Simulation summary

- hexagonal La2NiSnTe (P63/mmc): r2SCAN meta-GGA net magnetic moment μ 0.00 μB per atom